| crystal | symmetry | case | functional | remark | result |
|---|---|---|---|---|---|
| reaction SiHBr3* → SiBr3* + H* on C54-TiSi2(131) | - | - | non-spin-polarized r²SCAN+rVV10//rev-vdW-DF2 | the same calculation in rev-vdW-DF2 missed its lab check; these minima needn't be the lowest | activation barrier of the forward step, referenced to the local minimum just before the saddle point 0.086 eV; ETS − E(local minimum just after the TS) 0.808 eV |
| trimolybdenum silicide | No. 223 | solute Rh atoms, chemical potentials bounded by the elemental phases or spontaneous vacancy formation, competing compounds not considered | optB86b-vdW on r²SCAN geometries | not checked against measurements | equilibrium activation energy for diffusion by the interstitial mechanism, relative to its most stable site (Mo-rich limit) 6.67 eV; equilibrium activation energy for diffusion by the interstitial mechanism, relative to its most stable site (Si-rich limit) 6.36 eV |
| amorphous-phase GeS2 | - | one HCl molecule, site of lowest insertion energy in one supercell, nearest atom of the unperturbed glass 3.56 Å from its center, tightest contact H–S 2.33 Å, thermal motion neglected | r²SCAN+rVV10 | a learned potential made the glass; for the intact gas, which may also react with the glass | largest harmonic wavenumber of the guest species with the host immobilized 2570 cm^-1; ω_harm of the guest (2nd highest mode, fixed host) 410 cm^-1; guest harm. vib. freq. (3rd highest, glass fixed) 380 cm^-1; harmonic vibrational frequency of the guest's 4th highest mode with the glass atoms frozen 70 cm^-1; harmonic vibrational frequency of the guest's 5th highest mode with the glass atoms frozen 30 cm^-1 |
| Ga2O3 with an amorphous structure | - | O atom (neighbours Ga at 1.84 Å (which has 4 O), Ga at 1.94 Å (6 O), Ga at 2.02 Å (6 O), Ga at 2.22 Å (5 O)), defect-free, melt-quenched sample 8, broadened by 1 eV, energy scale aligned to the experimental peak of ZnO | LAK with a full core hole on r²SCAN geometries | such values missed their lab check; a learned potential made the glass | rising-edge energy at 0.25 Mb in the O K-edge absorption spectrum 533.08 eV; center of mass of the O K-edge XAS spectrum between 528 and 548 eV 539.21 eV; O K-edge XAS peak position (1st of 2 peaks) 535.4 eV; E_peak (O K-edge XAS, 2nd of 2 peaks) 539.8 eV |
| clean (111) surface of rhodium | - | surface Rh atom (bonded to 9 Rh, and to O of the adsorbate; level with the adsorbate-free surface's top heavy atom; one of 3 alike) beside the adsorbed product of the step H2O → OH* + H* (H2O dissociates at a bond to H), areal coverage of 1.01 per square nanometer | RPBE ΔSCF on r²SCAN+rVV10 geometries | the product may have lower forms | Rh 3d5/2 binding energy (referenced to the Fermi level, calibrated to one measured line) 306.92 eV; ΔEB(Rh 3d5/2) relative to the substrate line -0.30 eV |
| a-In–Ga–Zn–O with cation ratio In:Ga:Zn = 3:1:1 | - | In atom (bonded to 5 O; 3.92 Å from the defect) at an O vacancy holding two H (charge +2; as one H on metal and a hydroxyl; the missing O was bonded to 1 In and 2 Ga; nearest metals Ga at 1.9 Å, Ga at 2.2 Å, In at 2.8 Å, In at 3.4 Å and In at 3.5 Å) | r2SCAN | such values missed their lab check, which had only other elements; a learned potential made the glass; the sign means little, as η is near 1 | ¹¹⁵In quadrupolar coupling constant C_Q 233 MHz; EFG asymmetry parameter η 0.94 |
| Al–CH3CH(CH2)CH3 bond cleavage in Al(CH3CH(CH2)CH3)(EtCp)*, giving Al(EtCp)* and CH3CH(CH2)CH3*, on Al/Ru-terminated RuAl(110) | - | - | harmonic transition-state theory on RPBE//rev-vdW-DF2 | - | common logarithm of the rate constant of the back reaction in s⁻¹ per site, at 300 °C and unit coverages 3.4 |
| amorphous InZnO_x (In/Zn = 1/3) | - | O atom (bonded to 1 In and 3 Zn; 3.04 Å from the defect) at an O vacancy (charge +2; the missing O was bonded to 2 In and 2 Zn; nearest metals Zn at 2.3 Å, Zn at 2.4 Å, In at 2.5 Å, In at 2.6 Å and Zn at 2.9 Å) | LAK on r²SCAN geometries | such values missed their lab check; a learned potential made the glass; the sign means little, as η is near 1 | ¹⁷O quadrupole coupling C_Q (eQV_zz/h) 2.14 MHz |
| isolated Cr adatom on the bare GaN(10-10) surface | - | - | transition-state theory on r²SCAN+rVV10 | this method missed its lab check on barriers; a lower site may have been missed; the adatom is metastable, as it's lower once it enters or rearranges the surface; assumes that the spin changes freely along the path; the prefactor is assumed, and may be tenfold off | Γ_hop per path in the easiest direction at 25 °C 2.8e+06 s⁻¹; Γ_hop per path in the easiest direction at 100 °C 5.6e+07 s⁻¹; Γ_hop per path in the easiest direction at 250 °C 1.7e+09 s⁻¹; Γ_hop per path in the easiest direction at 400 °C 1.2e+10 s⁻¹ |
| transition state of the gas-phase addition MoO2Br2 + SiCl(CH3)3 → MoO(Si(CH3)3(O))Br2Cl | - | on the S = 0 spin surface | ωB97X-D3(BJ) | - | breaking silicon–chlorine bond distance 2.47 angstrom; bond order (Mayer) of the Si–Cl bond undergoing cleavage 0.48; length of the forming Mo–Cl bond 2.48 angstrom; Mo–Cl Mayer bond order (forming bond) 0.65; length of the forming Si–O bond 1.98 angstrom; Si–O Mayer bond order (forming bond) 0.48 |
| AlOs | No. 221 | Cu diffusion via vacancies, occupying the Os lattice site, associated with a missing Os atom | r2SCAN | not checked against measurements | solute–vacancy binding energy (positive = attractive) 0.26 eV |
| TiO2(001) (anatase, hydroxylated, terminal OH at 4.7 nm⁻²) | - | O atom (in C4H10AlO; bonded to C and Al; accepting an H bond from O) of the adsorbed product of the step O-H* + AlMe2(OiPr) → O-AlMe(OiPr)* + CH4, areal coverage of 0.78 per square nanometer | r²SCAN ΔSCF on r²SCAN+rVV10 geometries | not checked against measurements; the real surface's full reconstruction is left out; the product may have lower forms | O 1s core-electron binding energy shift (ΔCEBE) from O bonded to both C and Al in an isolated (CH3)2AlOCH(CH3)2 molecule 0.11 eV; initial-state part of the O 1s shift (relative to O bonded to C and Al in gaseous AlMe2(OiPr)) 1.30 eV; final-state (screening) part of the O 1s shift (relative to O bonded to C and Al in gaseous AlMe2(OiPr)) -1.19 eV |
| Re-for-W substitution in amorphous W50Si20N30 | - | sample mean, one value per site | PBEsol on r²SCAN geometries | not checked against measurements; a learned potential made the glass; sites were chosen for an easy hop of the host's atom | binding energy to a neighboring W vacancy (positive = attractive) -0.04 eV; vacancy-mediated migration barrier into an adjacent W vacancy 1.21 eV; Q − Q_self for the vacancy hop, with W as the self-diffusing atom (barrier difference less binding) -0.01 eV |
| bare Mo(110) | - | band of the in-plane vibration of H bonded to three Mo (mixed with the up-and-down vibration of H bonded to three Mo; the 2nd highest in wavenumber of 3 such; one mode per cell) at the reacting site before the step SiH2* → SiH* + H* (earlier: SiH4 dissociates at its bond to H, then the fragment gives H to the face), 1.1 nm² cell | r²SCAN+rVV10 | not checked against measurements | per-cell infrared absorption intensity for light polarized normal to the surface 0.0 km/mol |
| a-In–Ga–Zn–O with cation ratio In:Ga:Zn = 2:3:1 | - | Ga atom (bonded to 4 O at 1.81 to 1.92 Å) (the lower in coupling of 2 such), non-defective cell, melt-quench realization 8 | r2SCAN | such values missed their lab check; a learned potential made the glass | ⁷¹Ga quadrupole coupling constant (C_Q) 22.4 MHz; EFG asymmetry parameter η 0.47 |
| α-alumina | - | Ga–O complex (Ga_Al–O_i), charge -1, spin 1/2, about C1 symmetry, nucleus: O with 3 Al at 1.85 to 2.05 Å and 1 O at 1.86 Å, part of the defect, 1.86 Å from the atom with the most spin | r²SCAN on HSE06 geometries | this charge is never the stable one | quadrupolar coupling constant χ of oxygen-17 -6.07 MHz; spin-up minus spin-down electron count in the atom's Voronoi cell 0.436 electrons |